According to r2SCAN meta-GGA, Rh4Sm3Ge13 in Pm-3n has a nearest neighbours (Rh–Ge) of 2.49 Å, a nearest neighbours (Ge–Ge) of 2.64 Å and a nearest neighbours (Sm–Ge) of 3.15 Å.
According to r²SCAN+rVV10, C12H14Fe2N4O4S2 in P-1 has a nearest neighbours (C–H) of 1.08 Å, a nearest neighbours (C–O) of 1.15 Å, a nearest neighbours (O–N) of 1.16 Å, a nearest neighbours (C–N) of 1.17 Å, a nearest neighbours (Fe–N) of 1.62 Å and a nearest neighbours (Fe–C) of 1.76 Å.
According to r²SCAN+rVV10, NaTlIn2I4 in P2/m has a nearest neighbours (Na–I) of 3.28 Å, a nearest neighbours (In–I) of 3.39 Å and a nearest neighbours (Tl–I) of 3.42 Å.
At the r2SCAN meta-GGA level, Rh6AuGa5 in Cmmm shows a nearest neighbours (Rh–Ga) of 2.54 Å and a nearest neighbours (Rh–Au) of 2.69 Å.
At the r2SCAN meta-GGA level, Cu3Ti4Y2N3 in C2/c shows a nearest neighbours (Ti–N) of 2.06 Å, a nearest neighbours (Y–N) of 2.41 Å and a nearest neighbours (Cu–Cu) of 2.67 Å.
At the r²SCAN+rVV10 level, AgK2GeBr5 in Cmc2_1 shows a nearest neighbours (Ag–Br) of 2.57 Å, a nearest neighbours (Ge–Br) of 2.63 Å and a nearest neighbours (K–Br) of 3.19 Å.
At the r²SCAN+rVV10 level, UNpBr6 in C2/m shows a nearest neighbours (Np–Br) of 2.88 Å and a nearest neighbours (U–Br) of 2.89 Å.
At the r2SCAN meta-GGA level, MnNbZr in Imma shows a nearest neighbours (Mn–Mn) of 2.65 Å, a nearest neighbours (Nb–Nb) of 2.68 Å and a nearest neighbours (Zr–Nb) of 3.12 Å.
According to r2SCAN meta-GGA, Ga2MgBa2 in Immm has a nearest neighbours (Mg–Ga) of 2.69 Å and a nearest neighbours (Ba–Ba) of 3.61 Å.
According to r2SCAN meta-GGA, LaMg4Ag in Pmma has a nearest neighbours (Mg–Ag) of 2.68 Å and a nearest neighbours (La–Ag) of 3.17 Å.
According to r²SCAN+U, Ti3KF9 in C2 has a nearest neighbours (Ti–F) of 1.98 Å and a nearest neighbours (K–F) of 2.79 Å.
According to r2SCAN meta-GGA, CoNiSi in Pnma has a nearest neighbours (Co–Si) of 2.28 Å and a nearest neighbours (Ni–Si) of 2.33 Å.